Simulation summary

* bare RuAl(110), C atom (in C8H24N4Ta; bonded to 3 H and N; one of 8 alike) of reacted Ta(NMe2)5 (split into C8H24N4Ta (on Al and Ru), C2H5N (on Al and Ru) and H (on Ru)), coverage 1.00 per nm²: r²SCAN ΔSCF on r²SCAN+rVV10 geometries (remark: its lab check passed, but had no case like this; other products may be lower) C 1s core-level binding energy relative to E$_{F}$ (calibrated against one experimental peak) 285.51 eV